{"compound": "Ni6InSnBiSb", "space_group": "#25", "method": "DFT-PBE", "remark": "doubtful: it includes the strain energy of another functional's geometry", "mixing energy relative to Ni6In2BiSb and Ni6Sn2BiSb in the Pmm2 structure [meV atom⁻¹]": -3.897}
{"compound": "WGeSi", "space_group": "#8", "system": "neutral germanium monovacancy (V_Ge) (next to 2 Ge, 3 Si and 5 W), relative to the pure elements, supercell of 36 atoms", "method": "DFT-PBEsol", "defect formation energy [eV]": 1.9}
{"compound": "(100)-oriented costibite CoSbS surface", "system": "3.6 Å thick film", "method": "DFT-r2SCAN", "E_vac − E_CBM [eV]": 4.6}
{"compound": "α-GeTe", "space_group": "R3m", "system": "(11-20) surface, 16.9 Å film", "experiment": "GeTe (R3m): electron affinity 4.2 eV (2e+20 carriers per cm³, from Al-Al2O3-GeTe junction, tunnelling)", "method": "DFT-PBE", "E_vac − E_CBM [eV]": 4.1}
{"compound": "TaNbN", "space_group": "P4/nmm", "system": "(100) surface, 7.8 Å film", "method": "DFT-PBE", "vacuum work function [eV]": 3.7}
{"compound": "CaBeZnGe2", "space_group": "#129", "method": "DFT-PBE", "near-Fermi-level density of states (DOS, window half-width ≈ 0.2 eV) [states/eV per atom]": 0.176}
{"compound": "Fe3Al", "system": "(110) surface slab, with a thickness of about 8 Å", "method": "DFT-PBE", "near-Fermi-level density of states (DOS, window half-width ≈ 0.2 eV) [states/eV per atom]": 0.985, "spin polarization near EF [%]": -45.71, "largest atomic spin magnetic moment [μB]": 2.482}
{"compound": "Ti3Co3GeSi2", "space_group": "#157", "method": "DFT-PBE", "near-Fermi-level density of states (DOS, window half-width ≈ 0.4 eV) [states/eV per atom]": 0.752}
{"compound": "thortveitite (Sc2Si2O7)", "space_group": "C2/m", "system": "Mg substituting for Sc, 16.7% Mg", "method": "DFT-PBEsol", "total magnetic moment per cell [μB]": 1, "largest atomic spin magnetic moment [μB]": 0.199}
{"compound": "WSSe", "space_group": "#164", "system": "isolated sheet, 4-layer", "method": "PBE+D3(BJ)", "average distance from each atom to its closest neighbor [angstrom]": 2.453, "z_max − z_min of the atomic positions [angstrom]": 21.95, "average layer spacing d_avg [angstrom]": 6.208}
{"compound": "NbMn", "system": "(010) surface slab, ~11 Å thick ({110} of the parent cubic lattice), outermost Mn replaced by V", "method": "DFT-PBE", "net magnetization [Bohr magnetons per atom]": 0.1}
{"compound": "zinc-blende BP", "space_group": "F-43m", "system": "(110) surface, 16.0 Å film", "experiment": "bulk BP (zinc blende, F-43m): band gap 2.0 eV", "method": "r²SCAN+D3(BJ)", "computed bandgap [eV]": 0.6}